1. orthorhombic perovskite SrHfO3 [Pnma]: r2SCAN meta-GGA rigidity modulus 97 GPa, modulus of elasticity 243 GPa [measured: shear modulus = 87.9 GPa (orthorhombic perovskite, ceramic, 298 K, 91% dense, ultrasonic pulse-echo), Young's modulus = 220 GPa (orthorhombic perovskite, ceramic, 298 K, 91% dense, ultrasonic pulse-echo)]